Calculated properties

r2SCAN+rVV10 run on Ti(OiPr)4 adsorbed on Si0.5Ge0.5(100)-(2×1), with one H on each dimer atom, coverage 0.41 per nm², intact (remark: one random arrangement of the alloy) finished: d_min(Ti_ads···H_surf), nonbonded = 3.37 angstrom
transition-state theory on r2SCAN+rVV10 run on hydroxylated α-quartz SiO2(0001) (9.7 geminal silanols/nm²), etch step (*O)Si(OH)3 + H3PO4(g) → *OH + Si(OH)3(OPO(OH)2)(g) (H3PO4 breaking the last Si-O back bond; once the site has reacted with 1 H2O), 1.44 nm² cell (remark: this method missed its lab check on barriers; a barrierless path may exist; a higher saddle may lie on the way; the products lie above the transition state) finished: log10 of the elementary-step rate per free surface site in s⁻¹ from the gas at p = 1 Torr and T = 250 °C = -3.9, log10 of the elementary-step rate per free surface site in s⁻¹ from the gas at p = 1 Torr and T = 600 °C = -3.3, log10 k (k in s⁻¹, reaction from the adsorbed state, 25 °C) = -11.8, log10 k (k in s⁻¹, reaction from the adsorbed state, 250 °C) = -2.2, log10 k (k in s⁻¹, reaction from the adsorbed state, 600 °C) = 2.9
rev-vdW-DF2 run on bare monoclinic WO3(001), ordered monolayer of the carboxylic acid C13H26O2 (R-COOH → RCOO* + H*, R = dodecyl, H* on a surface anion), 1.84 molecules per nm², 1 per cell (remark: not checked against measurements; protons moved, so the layer isn't quite the equation's product) finished: reaction energy per molecule relative to the uncoated surface and gas-phase molecules (negative = favorable) = -2.10 eV, monolayer formation energy per unit area from the uncoated surface and the gas (negative if favourable) = -3.9 eV/nm²
r2SCAN+rVV10 run on polar orthorhombic (Pca21) Hf0.5Zr0.5O2 with Si on 3.12% of the cation sites and uncompensated vacancies on 1.56% of the O sites, stress-free, one quasi-random Zr16Hf15SiO63 cell, uniform polarization reversal with oxygen crossing the cation planes, through Pbcm (remark: not checked against measurements) finished: switching barrier Eb = 154.2 meV per formula unit, ΔE between final and initial polarization states, E_final − E_initial, with dopants kept on their original sites = 9.6 meV per formula unit, spontaneous polarisation along c, taken as half the switched charge = 69.9 μC/cm²
HSE06 on r2SCAN+rVV10 geometries run on rutile-phase TiO2 containing 1 Be in place of Ti and 2 F in place of O per 8 formula units, lowest arrangement found, stress-free, space group Cm (remark: not checked against measurements) finished: calculated band gap Eg = 3.80 eV
rev-vdW-DF2 run on SiH2(NMe2)2 adsorbed on bare RuAl(110), coverage 1.00 per nm², intact (remark: at best metastable, as a reacted form is lower in r2SCAN+rVV10) finished: min. d(N–Ru), adsorbate N to surface Ru = 2.18 angstrom
DFT-HSE06 run on substrate-free 1L-SnO with one adsorbed Sn atom (remark: not checked against measurements) finished: formation energy of the neutral defect relative to α-Sn = 1.77 eV, formation energy of the neutral defect under Sn-rich conditions = 1.77 eV, formation energy of the neutral defect under O-rich conditions = 4.12 eV
DFT-PBEsol run on polar orthorhombic (Pca21) HfO2 with Sr on 6.25% of the cation sites and compensating vacancies on 3.12% of the O sites, (111) film at -2% biaxial strain, one quasi-random Hf30Sr2O62 cell, single domain, axis 1 the long one and 3 along the polarization as counted from fluorite (remark: not checked against measurements) finished: elastic stiffness C11 = 377 GPa, elastic stiffness C22 = 363 GPa, elastic stiffness C33 = 363 GPa, elastic stiffness C23 = 127 GPa, elastic stiffness C13 = 132 GPa, elastic stiffness C12 = 158 GPa
scalar-relativistic ωB97M-V run on an isolated pair of neutral S and Sc atoms, lowest electronic state found, head-on collision, by centre-of-mass energy (remark: not checked against measurements) finished: r_min at 1 eV = 1.630 angstrom, r_min at 3 eV = 1.571 angstrom, r_min at 10 eV = 1.430 angstrom, r_min at 30 eV = 1.209 angstrom, r_min at 100 eV = 0.941 angstrom, r_min at 300 eV = 0.701 angstrom
DFT-r2SCAN run on beta-Ga2O3 (C2/m), Mg on Ga's site, on the Ga site with 6 O neighbours at a mean 2.00 Å, net spin 1 μB at charge 0 and 0 μB at charge -1 (remark: this level is far from its measurements; such values missed their lab check) finished: effective phonon frequency ħΩ for charge state 0 in the 0/-1 configuration coordinate diagram = 30 meV, relaxation energy in charge state -1, from the equilibrium geometry of charge state 0 = 0.45 eV, Huang–Rhys factor for lattice relaxation after the charge-state change 0 → -1, evaluated in charge state -1 = 7.5, effective phonon frequency ħΩ for charge state -1 in the 0/-1 configuration coordinate diagram = 40 meV, luminescence band width at 0 K for capture of an electron by the defect with charge 0 = 0.42 eV
DFT-r2SCAN run on monoclinic InGaZnO4 (P2/m, no. 10), O_i–Al_Zn pair, Ga and Zn ordered in rows, charge +1, on the O site with 2 Ga at 1.89 to 1.90 Å and 2 Zn at 1.99 to 2.34 Å finished: net Bader charge of one gallium atom located 3.4 Å from the centre of the defect = 1.93 e, net Bader charge of one oxygen atom located 3.4 Å from the centre of the defect = -1.29 e, net Bader charge of one oxygen atom located 3.6 Å from the centre of the defect = -1.29 e, net Bader charge of one oxygen atom located 4.0 Å from the centre of the defect = -1.30 e
ωB97M-V//ωB97X-D3(BJ) run on gaseous WI⁻, quintet, anion of: tungsten monoiodide (remark: a ground state's spin is unsure) finished: electronic energy difference E(septet) − E(quintet) = 0.21 eV
r2SCAN-D4//ωB97X-D3(BJ) run on gaseous NbF5(PH3), name: pentafluoro(phosphine)niobium (remark: not checked against measurements) finished: first vertical ionization energy = 11.37 eV, VEA = 0.61 eV, EA_ad = 1.42 eV, VDE of the anion = 1.95 eV
PBEsol on r2SCAN geometries run on hexagonal Ta2AlC (P63/mmc, no. 194), vacancy-mediated migration of copper, on Al's site, paired with a vacancy of Al (remark: the same calculation in r2SCAN missed its lab check) finished: activation energy of diffusion at a fixed vacancy concentration = 0.81 eV
DFT-r2SCAN run on interstitial H at a Σ5 (310)[001] symmetric tilt grain boundary in C1-structured CoSi2, one solute atom per 0.89 nm² (remark: not checked against measurements) finished: minimum segregation energy over all sites, referenced to an interstitial site in bulk CoSi2 (negative = attractive) = -0.84 eV
r2SCAN+rVV10 run on Si(111) terminated with one H per outermost Si atom, etch step (*Si)3SiF + H2O(g) → (*Si)2SiF(OH) + *SiH (H2O breaking the Si-Si back bond), 1.15 nm² cell finished: bond distance of the new Si–O bond in the final state = 1.66 angstrom, bond distance of the new Si–H bond in the final state = 1.50 angstrom
transition-state theory on ωB97M-V//r2SCAN+rVV10 run on bare AlN(11-20) surface, reaction Zn (adatom) + Al (top layer) → Zn (top layer) + Al (adatom) (an adatom's exchange into the top layer), 1.07 nm² cell (remark: not checked against measurements) finished: log10 k (k in s⁻¹) at 1100 °C = 2.3, log10 k (k in s⁻¹) at 1350 °C = 3.9, log10 k (k in s⁻¹) at 1600 °C = 5.1
PBE0-D3(BJ)//ωB97X-D3(BJ) run on pre-reactive complex in the gas-phase reaction of TaCl5 with (CH3)3CNH2 forming Ta((CH3)3CNH)Cl4 and HCl, singlet (remark: not checked against measurements) finished: H(298 K) − ΣH(free reactants, 298 K) = -123.0 kJ/mol
CCSD(T)//ωB97X-D3(BJ) run on gas-phase dissociation SiH3(OEt) → SiH2(OEt) + H (remark: not checked against measurements) finished: 0 K bond dissociation energy = 3.94 eV
HSE06 on r2SCAN geometries (VASP) run on cubic InSb (F-43m, no. 216), Ge_In at the (111) intrinsic stacking fault, charge +1, relative to its site in the bulk on the polar fault's lower-energy side (remark: not checked against measurements; uncertain by about 0.005 eV from the potential step across the fault) finished: site energy at 0.5 Å from the fault center toward the cation face (hexagonal stacking) = 0.011 eV, site energy E_site in hexagonal (ABA) stacking at a distance of 3.3 Å from the central plane of the fault in the anion-face direction = 0.024 eV, site energy at 4.3 Å from the fault center toward the cation face (cubic stacking) = 0.005 eV
rev-vdW-DF2//r2SCAN+rVV10 run on fluorinated α-Al2O3(0001) (15.3 bridging F/nm²) with adsorbed HfCl4, coverage 0.73 per nm², intact (remark: not checked against measurements) finished: binding energy to the surface (negative if bound) = -0.30 eV
ωB97X-D3(BJ) run on transition state of the gas-phase oxidative addition Ru(dmbd)(CO)2 + CH4 → RuH(dmbd)(CH3)(CO)2, singlet path, step 2 of 2; dmbd: 2,3-dimethylbutadiene finished: length of the C–H bond that is cleaved in the reaction = 1.66 angstrom, C-H MBO (bond broken on reaction) = 0.26, separation of the ruthenium and carbon atoms between which the reaction forms a bond = 2.23 angstrom, bond order (Mayer) of the Ru–C bond formed on going from reactants to products = 0.71, separation of the ruthenium and hydrogen atoms between which the reaction forms a bond = 1.59 angstrom, bond order (Mayer) of the Ru–H bond formed on going from reactants to products = 0.64
CCSD(T)//ωB97X-D3(BJ) run on the gas-phase dissociative electron attachment e⁻ + SeOF → SeF⁻ + O (remark: not checked against measurements) finished: thermodynamic threshold (T = 0 K) = 2.10 eV
rev-vdW-DF2//r2SCAN+rVV10 run on hydrogen-covered silicon (001) 2×1 surface, reaction H* + H* → H2(g) (recombinative desorption) at neighbouring atoms of two dimers in one row (Si-H and C-H), 2.36 nm² cell (remark: not checked against measurements) finished: ΔE to the non-interacting products (reaction energy) = 2.61 eV, ΔEr to the adsorbed product state, prior to desorption = 2.53 eV, desorption energy of the gas-phase product = 0.08 eV
DFT-HSE06 run on amorphous HfO2 on an amorphous InGaZnO4 substrate, O atom (bonded to 3 Ga at 1.88 to 2.00 Å; 2.9 Å from the defect's centre; 4.8 Å into the amorphous InGaZnO4 from the interface) at an O vacancy (charge 0; 6.5 Å into the amorphous InGaZnO4 from the interface) in a stack (remark: one small model of the interface) finished: ground-state IAO charge of O = -0.76 e
r2SCAN+rVV10//rev-vdW-DF2 run on O3 adsorbed on the Rh(111) surface precovered with 6.0 × 10^14 O atoms/cm², 1.01 nm² cell (remark: the same calculation in rev-vdW-DF2 missed its lab check on clean surfaces; an adsorbed state may be short-lived; it may split as it lands; the slab's lower magnetic state isn't used) finished: ΔE_ads (negative for stable adsorption) = -2.64 eV
r2SCAN ΔSCF run on amorphous ZrO2 film with TiN(001) top and bottom electrodes and 5.2 × 10¹⁴ cm⁻² of extra oxygen, O atom (bonded to 2 Ti at 1.90 to 2.03 Å and 1 Zr at 2.11 Å; 1.8 Å into the amorphous ZrO2 from the electrode's outer plane) in a stack (remark: atoms' shifts narrowly missed their lab check; one small model of the interface; the shift's zero is unsure by a few tenths of an eV) finished: O 1s XPS chemical shift referenced to the average binding energy of amorphous ZrO2 sites 3 to 5.5 Å from the metal = -0.47 eV
DD-r2SCAN run on monoclinic HfO2 (P21/c, no. 14), Sr_Hf, net spin 2 μB at charge +2 and 1 μB at charge +1, in a metastable form at charge +1 (remark: the host also self-traps holes; from an extrapolated curve; such barriers missed their lab check, and real ones can be far lower) finished: height of the crossing point above the initial-state minimum in the configuration coordinate diagram, hole capture at q = +1 = 0.03 eV, activation barrier for capture of a hole at charge +1, Marcus model = 0.04 eV
r2SCAN+rVV10//rev-vdW-DF2 run on reaction PhEt* + O* → cyclo[C(CHCH3)CHCHCHCHCH]* + OH* on Mo(110), PhEt: ethylbenzene (remark: not checked against measurements) finished: reaction energy relative to isolated adsorbed species, without coadsorbate interactions = 0.32 eV
BEEF-vdW on rescaled rev-vdW-DF2 geometries run on P in place of one Sc atom 2.6 Å below the Sc-terminated ScSi(010) surface, axes c < a < b, P relaxes off the site (remark: the same calculation in rev-vdW-DF2 missed its lab check on pure metals) finished: P-on-Sc defect formation energy E_f (chemical potentials: gas-phase PH3 − 3/2 H2 for P, elemental solid for Sc) = 2.63 eV, segregation energy E_seg with respect to the same type of site at a depth of 4.8 Å (negative if this site is favoured) = -0.16 eV
LC-ωPBE-D3(BJ)/SMD//B3LYP-D4 run on the aqueous cleavage of the Sn-O bond of Sn(OH)3-OSn(OH)2CH3 (a cluster model of a tin-oxo resist) by HF2⁻, 3 further explicit waters, etchant at 1 mol/L, a second alternative to the lowest path found, a path on which the metal first binds the new group (remark: this method missed its lab check; the metal has fewer neighbors than in many solids, so may react far more easily than its film; the metal may hold too few waters; ωB97M-V's barriers on metals are below measured ones; forms with a further bridge, which can be much lower, were left out) finished: ΔG‡ at 25 °C (maximum rise in G from the reactants or any prior minimum) = 53.2 kJ/mol
DFT-r2SCAN run on fcc Al(111) with 8.1 F atoms per nm², deposited at random and annealed, mean of 2 samples, 111 Å² surface cell (remark: not checked against measurements) finished: k∥-conserving fraction of electron reflection = 0.36, interband reflection fraction for electrons = 0.09